Task: estimate the ωB97X-D3(BJ) result for gaseous ZrO(OH)2⁺ (doublet, cation of: dihydroxooxozirconium).
Answer: shortest Zr-O distance (center to ligand) 1.865 Å, longest Zr-O distance (center to ligand) 1.945 Å, smallest O-Zr-O angle 108 degrees and largest O-Zr-O angle 119 degrees